Calculated properties

- BaSrGe (space group Pnma): HSE06 + SOC undoped Seebeck coefficient (b, 300 K) -23 μV/K
- Li2AgSn2 (space group I4_1/amd): r2SCAN + SOC (remark: The undoped crystal's own electrons and holes change the coefficient by 10 μV/K or more up to 10²¹ per cm³ at 300 K, up to 10²¹ at 600 K and up to 10²¹ at 900 K, and the second set's often at heavier doping and lower temperature too. Those values hang on the overlap, and on giving electrons and holes the same relaxation time. r2SCAN can close a real gap) undoped Seebeck coefficient (300 K) 6 μV/K
- orthorhombic antiperovskite Ca3GeO (space group Pnma): r2SCAN + SOC (remark: The undoped crystal's own electrons and holes change the coefficient by 10 μV/K or more up to 10¹⁸ per cm³ at 600 K and up to 10¹⁹ at 900 K, and the second set's often at heavier doping and lower temperature too. Those values hang on the gap, and on giving electrons and holes the same relaxation time. r2SCAN usually makes a gap too narrow. HSE06 gives these bands a gap of 0.65 eV) undoped Seebeck coefficient (a, 600 K) 8 μV/K
- SnGeTe2 (space group Pnma): r2SCAN + SOC (remark: The undoped crystal's own electrons and holes change the coefficient by 10 μV/K or more up to 10¹⁸ per cm³ at 300 K, up to 10¹⁹ at 600 K and up to 10²⁰ at 900 K, and the second set's often at heavier doping and lower temperature too. Those values, of which some even have their sign reversed, hang on the gap, and on giving electrons and holes the same relaxation time. r2SCAN usually makes a gap too narrow. HSE06 gives these bands a gap of 0.47 eV) undoped Seebeck coefficient (a, 300 K) 308 μV/K, undoped Seebeck coefficient (a, 600 K) 131 μV/K, undoped Seebeck coefficient (a, 900 K) 56 μV/K
- Ge3As2P (space group C2/m): HSE06 + SOC undoped Seebeck coefficient (600 K) -12 μV/K, undoped Seebeck coefficient (900 K) -37 μV/K
- hexagonal GaTe (space group P6_3/mmc): HSE06 + SOC undoped Seebeck coefficient (900 K) -71 μV/K
- LiP (space group P2_1/c): HSE06 + SOC undoped Seebeck coefficient (900 K) 130 μV/K
- Cu2AuSbS4 (space group I-42m): HSE06 + SOC undoped Seebeck coefficient (a, 300 K) -373 μV/K, undoped Seebeck coefficient (a, 600 K) -167 μV/K, undoped Seebeck coefficient (a, 900 K) -95 μV/K, undoped Seebeck coefficient (c, 300 K) -362 μV/K, undoped Seebeck coefficient (c, 600 K) -184 μV/K, undoped Seebeck coefficient (c, 900 K) -97 μV/K